ordered Hf0.5Zr0.5O2 in Pc, gold-on-hafnium substitution (AuHf), net spin 1 μB at charge 0 and 0 μB at charge -1; HISS (remark: such values missed their lab check); Franck–Condon shift dFC in charge state 0, from the geometry of charge state -1 1.23 eV; SHR in charge state 0, from the geometry of charge state -1 32; effective phonon energy ħΩ in charge state 0, along the 0/-1 configuration coordinate 33 meV; Franck–Condon shift dFC in charge state -1, from the geometry of charge state 0 1.26 eV; SHR in charge state -1, from the geometry of charge state 0 40; effective phonon energy ħΩ in charge state -1, along the 0/-1 configuration coordinate 27 meV
4H-SiC, magnesium-on-silicon substitution paired with a magnesium-on-silicon substitution (MgSi–MgSi), on the hexagonal site of Si and the quasi-cubic site of Si, net spin 2 μB at charge 0 and 3 μB at charge -1, in a metastable form at charge -1; DD-r2SCAN (remark: the spin is unsure; may be a broken-symmetry spin state; such values missed their lab check); Franck–Condon shift dFC in charge state 0, from the geometry of charge state -1 0.32 eV; SHR in charge state 0, from the geometry of charge state -1 4.5; effective phonon energy ħΩ in charge state 0, along the 0/-1 configuration coordinate 61 meV; Franck–Condon shift dFC in charge state -1, from the geometry of charge state 0 0.35 eV; SHR in charge state -1, from the geometry of charge state 0 4.7; effective phonon energy ħΩ in charge state -1, along the 0/-1 configuration coordinate 65 meV
cubic Sc2O3 in Ia-3, N on O's site, net spin 1 μB at charge 0 and 0 μB at charge -1; DD-r2SCAN (remark: such values missed their lab check); Franck–Condon shift dFC in charge state 0, from the geometry of charge state -1 1.18 eV; SHR in charge state 0, from the geometry of charge state -1 21; effective phonon energy ħΩ in charge state 0, along the 0/-1 configuration coordinate 51 meV; Franck–Condon shift dFC in charge state -1, from the geometry of charge state 0 1.23 eV; SHR in charge state -1, from the geometry of charge state 0 20; effective phonon energy ħΩ in charge state -1, along the 0/-1 configuration coordinate 55 meV
diamond (C), hydrogen in an interstitial position paired with silicon at a substitutional site (H(i)–Si(C)), net spin 0 μB at charge +1 and 1 μB at charge 0, in a metastable form at charge +1; HISS (remark: the pair isn't bound at some charges; such values missed their lab check); Franck–Condon shift dFC in charge state +1, from the geometry of charge state 0 0.70 eV; Franck–Condon shift dFC in charge state 0, from the geometry of charge state +1 2.52 eV
InP, phosphorus self-interstitial (P(i)), net spin 0 μB at charge +1 and 1 μB at charge 0; HSE06 hybrid DFT (remark: such values missed their lab check); Franck–Condon shift dFC in charge state +1, from the geometry of charge state 0 0.80 eV
α-Al2O3 in R-3c, hydrogen in an interstitial position paired with a gallium-on-aluminum substitution (H(i)–Ga(Al)), net spin 1 μB at charge -2 and 0 μB at charge -3, in a metastable form at charge -3; HISS (remark: the pair isn't bound at some charges; such values missed their lab check); Franck–Condon shift dFC in charge state -2, from the geometry of charge state -3 1.60 eV; SHR in charge state -2, from the geometry of charge state -3 23; effective phonon energy ħΩ in charge state -2, along the -2/-3 configuration coordinate 61 meV; Franck–Condon shift dFC in charge state -3, from the geometry of charge state -2 1.54 eV; SHR in charge state -3, from the geometry of charge state -2 23; effective phonon energy ħΩ in charge state -3, along the -2/-3 configuration coordinate 59 meV
Si, indium at a substitutional site paired with gallium at a substitutional site (InSi–GaSi), net spin 1 μB at charge -1 and 0 μB at charge -2; r2SCAN meta-GGA (remark: the pair isn't bound at some charges; one charge would lose its carrier to a band; such values missed their lab check); Franck–Condon shift dFC in charge state -1, from the geometry of charge state -2 0.14 eV; SHR in charge state -1, from the geometry of charge state -2 6.4; effective phonon energy ħΩ in charge state -1, along the -1/-2 configuration coordinate 22 meV; Franck–Condon shift dFC in charge state -2, from the geometry of charge state -1 0.15 eV; SHR in charge state -2, from the geometry of charge state -1 6.0; effective phonon energy ħΩ in charge state -2, along the -1/-2 configuration coordinate 25 meV
A-type La2O3, fluorine-on-oxygen substitution (FO), on the O site with 6 La neighbours at a mean 2.73 Å, net spin 1 μB at charge 0 and 0 μB at charge -1, in a metastable form at charge -1; HISS (remark: from an extrapolated curve; such values missed their lab check); Franck–Condon shift dFC in charge state -1, from the geometry of charge state 0 0.60 eV; SHR in charge state -1, from the geometry of charge state 0 17
monoclinic HfO2 in P2_1/c, missing oxygen atom paired with a barium-on-hafnium substitution (VO–BaHf), on the O site with 3 Hf neighbours at a mean 2.08 Å, net spin 0 μB at charge +2 and 1 μB at charge +1; HSE06 hybrid DFT (remark: one charge is never the lowest (negative U); from an extrapolated curve; such values missed their lab check); Franck–Condon shift dFC in charge state +2, from the geometry of charge state +1 2.76 eV; Franck–Condon shift dFC in charge state +1, from the geometry of charge state +2 4.53 eV
GaAs, chlorine-on-arsenic substitution (ClAs), net spin 1 μB at charge +1 and 0 μB at charge 0; DD-r2SCAN (remark: one charge is never the lowest (negative U); such values missed their lab check); Franck–Condon shift dFC in charge state 0, from the geometry of charge state +1 0.65 eV
zinc blende ZnS in F-43m, lead-on-zinc substitution (PbZn), net spin 0 μB at charge +2 and 1 μB at charge +1; HISS (remark: such values missed their lab check); Franck–Condon shift dFC in charge state +2, from the geometry of charge state +1 0.61 eV; SHR in charge state +2, from the geometry of charge state +1 18; effective phonon energy ħΩ in charge state +2, along the +2/+1 configuration coordinate 33 meV; Franck–Condon shift dFC in charge state +1, from the geometry of charge state +2 0.70 eV; SHR in charge state +1, from the geometry of charge state +2 21; effective phonon energy ħΩ in charge state +1, along the +2/+1 configuration coordinate 32 meV
GaN, fluorine in an interstitial position paired with a lithium-on-gallium substitution (F(i)–Li(Ga)), net spin 1 μB at charge 0 and 0 μB at charge -1; HSE06 hybrid DFT (remark: the same atoms are lower as another defect; such values missed their lab check); Franck–Condon shift dFC in charge state 0, from the geometry of charge state -1 0.66 eV; SHR in charge state 0, from the geometry of charge state -1 17; effective phonon energy ħΩ in charge state 0, along the 0/-1 configuration coordinate 33 meV; Franck–Condon shift dFC in charge state -1, from the geometry of charge state 0 0.79 eV; SHR in charge state -1, from the geometry of charge state 0 18; effective phonon energy ħΩ in charge state -1, along the 0/-1 configuration coordinate 39 meV
monoclinic ZrO2, tin-on-zirconium substitution (SnZr), net spin 0 μB at charge 0 and 1 μB at charge -1; HISS (remark: one charge is never the lowest (negative U); from an extrapolated curve; such values missed their lab check); Franck–Condon shift dFC in charge state -1, from the geometry of charge state 0 1.09 eV; SHR in charge state -1, from the geometry of charge state 0 23
BN in F-43m, C on B's site, net spin 0 μB at charge +1 and 1 μB at charge 0; HISS (remark: one charge is never the lowest (negative U); from an extrapolated curve; such values missed their lab check); Franck–Condon shift dFC in charge state 0, from the geometry of charge state +1 2.57 eV; SHR in charge state 0, from the geometry of charge state +1 30
C-type Y2O3, nitrogen-on-oxygen substitution (NO), net spin 1 μB at charge 0 and 0 μB at charge -1; HISS (remark: such values missed their lab check); Franck–Condon shift dFC in charge state 0, from the geometry of charge state -1 1.14 eV; SHR in charge state 0, from the geometry of charge state -1 27; effective phonon energy ħΩ in charge state 0, along the 0/-1 configuration coordinate 37 meV; Franck–Condon shift dFC in charge state -1, from the geometry of charge state 0 1.16 eV; SHR in charge state -1, from the geometry of charge state 0 26; effective phonon energy ħΩ in charge state -1, along the 0/-1 configuration coordinate 39 meV
hafnon (HfSiO4), nickel-on-hafnium substitution (NiHf), net spin 2 μB at charge 0 and 3 μB at charge -1; HSE06 hybrid DFT (remark: such values missed their lab check); Franck–Condon shift dFC in charge state -1, from the geometry of charge state 0 5.18 eV
β-Ga2O3, potassium-on-gallium substitution (KGa), on the Ga site with 6 O neighbours at a mean 2.00 Å, net spin 1 μB at charge +1 and 0 μB at charge 0; HSE06 hybrid DFT (remark: the same atoms are lower as another defect; such values missed their lab check); Franck–Condon shift dFC in charge state +1, from the geometry of charge state 0 1.06 eV; SHR in charge state +1, from the geometry of charge state 0 27; effective phonon energy ħΩ in charge state +1, along the +1/0 configuration coordinate 32 meV; Franck–Condon shift dFC in charge state 0, from the geometry of charge state +1 1.30 eV; SHR in charge state 0, from the geometry of charge state +1 30; effective phonon energy ħΩ in charge state 0, along the +1/0 configuration coordinate 39 meV
bixbyite In2O3 in Ia-3, arsenic-on-oxygen substitution (AsO), net spin 0 μB at charge +3 and 1 μB at charge +2, in a metastable form at charge +3; HSE06 hybrid DFT (remark: it has rearranged away from the named sites; a lower electronic state was found; one charge is never the lowest (negative U); from an extrapolated curve; such values missed their lab check); Franck–Condon shift dFC in charge state +2, from the geometry of charge state +3 1.77 eV
Ge, phosphorus at a substitutional site paired with arsenic at a substitutional site (PGe–AsGe), net spin 0 μB at charge +2 and 1 μB at charge +1; HSE06 hybrid DFT (remark: the pair isn't bound at some charges; such values missed their lab check); Franck–Condon shift dFC in charge state +2, from the geometry of charge state +1 0.32 eV; SHR in charge state +2, from the geometry of charge state +1 17; effective phonon energy ħΩ in charge state +2, along the +2/+1 configuration coordinate 19 meV; effective phonon energy ħΩ in charge state +1, along the +2/+1 configuration coordinate 14 meV
ZnGaInO4 in P2/m, zinc antisite on the gallium site paired with a tin-on-indium substitution (ZnGa–SnIn), with its cations ordered, on the In site with 6 O neighbours at a mean 2.19 Å, net spin 1 μB at charge +1 and 0 μB at charge 0; HISS (remark: such values missed their lab check); Franck–Condon shift dFC in charge state +1, from the geometry of charge state 0 1.09 eV; SHR in charge state +1, from the geometry of charge state 0 32; effective phonon energy ħΩ in charge state +1, along the +1/0 configuration coordinate 29 meV; Franck–Condon shift dFC in charge state 0, from the geometry of charge state +1 1.32 eV; SHR in charge state 0, from the geometry of charge state +1 36; effective phonon energy ħΩ in charge state 0, along the +1/0 configuration coordinate 33 meV
AlN, aluminum self-interstitial (Al(i)), net spin 1 μB at charge 0 and 0 μB at charge -1, in a metastable form at charge -1; r2SCAN meta-GGA (remark: such values missed their lab check); Franck–Condon shift dFC in charge state 0, from the geometry of charge state -1 0.84 eV; SHR in charge state 0, from the geometry of charge state -1 18; effective phonon energy ħΩ in charge state 0, along the 0/-1 configuration coordinate 39 meV; Franck–Condon shift dFC in charge state -1, from the geometry of charge state 0 0.71 eV; SHR in charge state -1, from the geometry of charge state 0 15; effective phonon energy ħΩ in charge state -1, along the 0/-1 configuration coordinate 39 meV
MgO, gold-on-magnesium substitution (AuMg), net spin 1 μB at charge +2 and 2 μB at charge +1; r2SCAN meta-GGA (remark: the spin is unsure; such values missed their lab check); Franck–Condon shift dFC in charge state +2, from the geometry of charge state +1 1.17 eV; SHR in charge state +2, from the geometry of charge state +1 17; effective phonon energy ħΩ in charge state +2, along the +2/+1 configuration coordinate 61 meV; Franck–Condon shift dFC in charge state +1, from the geometry of charge state +2 1.45 eV; SHR in charge state +1, from the geometry of charge state +2 22; effective phonon energy ħΩ in charge state +1, along the +2/+1 configuration coordinate 61 meV
zinc blende Si0.5Ge0.5, copper-on-silicon substitution (CuSi), an ordered alloy, net spin 0 μB at charge -1 and 1 μB at charge -2; DD-r2SCAN (remark: the spin is unsure; such values missed their lab check); Franck–Condon shift dFC in charge state -1, from the geometry of charge state -2 0.07 eV; SHR in charge state -1, from the geometry of charge state -2 4.6; effective phonon energy ħΩ in charge state -1, along the -1/-2 configuration coordinate 15 meV; Franck–Condon shift dFC in charge state -2, from the geometry of charge state -1 0.07 eV; SHR in charge state -2, from the geometry of charge state -1 4.8; effective phonon energy ħΩ in charge state -2, along the -1/-2 configuration coordinate 16 meV
rutile TiO2 in P4_2/mnm, yttrium-on-titanium substitution (YTi), net spin 1 μB at charge 0 and 0 μB at charge -1; HSE06 hybrid DFT (remark: depends on the cell's size; from an extrapolated curve; such values missed their lab check); Franck–Condon shift dFC in charge state 0, from the geometry of charge state -1 1.17 eV; SHR in charge state 0, from the geometry of charge state -1 32
ZnO, missing oxygen atom paired with a silver-on-zinc substitution (VO–AgZn), net spin 0 μB at charge +1 and 1 μB at charge 0; HISS (remark: one charge is never the lowest (negative U); from an extrapolated curve; such values missed their lab check); Franck–Condon shift dFC in charge state 0, from the geometry of charge state +1 1.28 eV; SHR in charge state 0, from the geometry of charge state +1 66
beta-Si3N4 in P63/m, C on Si's site next to Hf on Si's site, net spin 0 μB at charge 0 and 1 μB at charge -1; DD-r2SCAN (remark: such values missed their lab check); Franck–Condon shift dFC in charge state 0, from the geometry of charge state -1 1.10 eV; SHR in charge state 0, from the geometry of charge state -1 18; effective phonon energy ħΩ in charge state 0, along the 0/-1 configuration coordinate 53 meV; Franck–Condon shift dFC in charge state -1, from the geometry of charge state 0 0.84 eV; SHR in charge state -1, from the geometry of charge state 0 15; effective phonon energy ħΩ in charge state -1, along the 0/-1 configuration coordinate 47 meV
α-quartz SiO2, boron in an interstitial position (B(i)), net spin 1 μB at charge 0 and 0 μB at charge -1, in a metastable form at charge -1; r2SCAN meta-GGA (remark: one charge is never the lowest (negative U); a lower electronic state was found; such values missed their lab check); Franck–Condon shift dFC in charge state 0, from the geometry of charge state -1 2.36 eV; Franck–Condon shift dFC in charge state -1, from the geometry of charge state 0 2.13 eV
alpha-quartz GeO2 in P3121, vacancy of Ge, net spin 1 μB at charge -3 and 0 μB at charge -4; DD-r2SCAN (remark: one charge is never the lowest (negative U); an unsure charge correction; such values missed their lab check); Franck–Condon shift dFC in charge state -3, from the geometry of charge state -4 2.77 eV; Franck–Condon shift dFC in charge state -4, from the geometry of charge state -3 1.53 eV
zircon (ZrSiO4), missing silicon atom (VSi), net spin 2 μB at charge 0 and 1 μB at charge -1; HISS (remark: the same atoms are lower as another defect; such values missed their lab check); Franck–Condon shift dFC in charge state 0, from the geometry of charge state -1 1.52 eV; SHR in charge state 0, from the geometry of charge state -1 38; effective phonon energy ħΩ in charge state 0, along the 0/-1 configuration coordinate 35 meV; Franck–Condon shift dFC in charge state -1, from the geometry of charge state 0 1.75 eV; SHR in charge state -1, from the geometry of charge state 0 36; effective phonon energy ħΩ in charge state -1, along the 0/-1 configuration coordinate 44 meV
GaP, iridium-on-gallium substitution (IrGa), net spin 0 μB at charge 0 and 1 μB at charge -1, in a metastable form at charge -1; HISS (remark: the spin is unsure; such values missed their lab check); Franck–Condon shift dFC in charge state 0, from the geometry of charge state -1 0.18 eV; SHR in charge state 0, from the geometry of charge state -1 8.5; effective phonon energy ħΩ in charge state 0, along the 0/-1 configuration coordinate 20 meV; Franck–Condon shift dFC in charge state -1, from the geometry of charge state 0 0.18 eV; SHR in charge state -1, from the geometry of charge state 0 8.2; effective phonon energy ħΩ in charge state -1, along the 0/-1 configuration coordinate 20 meV